With DD-r2SCAN, we obtain for a hydrogen interstitial defect next to a silicon-on-nitrogen antisite in β-silicon nitride (N site in a shell of 3 Si, mean radius 1.74 Å, charge states +1 and 0 with net moments of 1 μB and 0 μB respectively) (remark: one charge is never the lowest (negative U); such barriers missed their lab check, and real ones can be far lower) a ΔEb for e⁻ capture (Marcus), initial charge state +1 of 2.45 eV and an activation barrier for capture of a hole at charge 0, Marcus model of 0.04 eV.